Task: estimate the anisotropic Eliashberg theory in PBEsol result for Pb3AgRb (space group I4mm).
Answer: critical temperature within the anisotropic Migdal–Eliashberg formalism 1.0 K